DFT results

Ba-Cu-Bi compound BaCuBi (P6̄m2), substitutional Ag on the Cu site, sublattice concentration 1/8; r²SCAN; density of states within about 0.4 eV of the Fermi energy 0.267 states/eV per atom